DFT results

ordered Tl2Zn0.5Hg0.5SnS4 in P2, No. 3 by r²SCAN -> E_f -0.50 eV atom⁻¹
MgSc2Br6 in C2/m, No. 12, 2D form, 2 layers by r2SCAN+D3(BJ) -> mean NN distance 2.671 Å, height difference Δz between the highest and lowest atoms 9.940 Å, mean layer spacing 6.413 Å
Sc4Pd2CuGa in R-3m, No. 166, Al_Ga center, 1 in 4 by BEEF-vdW (remark: doubtful: it includes the strain energy of another functional's geometry) -> substitution energy 0.34 eV
ordered Cd0.8Zn0.2Se0.4Te0.6 in Imm2, No. 44, neutral V_Cd center (site 4 of 4), 30-atom cell, from the pure elements by r2SCAN+D4 (remark: doubtful: it includes the strain energy of another functional's geometry) -> energy of formation 3.27 eV
BaAgCuSeS in C2/m, No. 12 by r2SCAN+SOC (remark: doubtful: the cell and its end members may not have kept one structure) -> ΔE_mix vs. Cmme BaAgCuSe2 and Cmme BaAgCuS2 7.526 meV per atom
(010) Sn2Si5C surface in Cm, No. 8, 9.6 Å film by GGA-PBEsol -> WF 4.74 eV
RaPdO3 in P6_3mc, No. 186, neutral V_O center, 30-atom cell, from the pure elements by DFT-LDA (remark: doubtful: it includes the strain energy of another functional's geometry) -> energy of formation 2.66 eV
Cs2NiBr5 in I4mm, No. 107 by HISS (remark: doubtful) -> hole effective mass m_h* harmonically averaged over directions 1.333 m₀